H3SBr in R3m was studied in vdW-DF3-opt1 (remark: doubtful: it relaxed to a cell whose proportions differ from the given one's by over 8%), where its volume equals 15 Å³ per atom.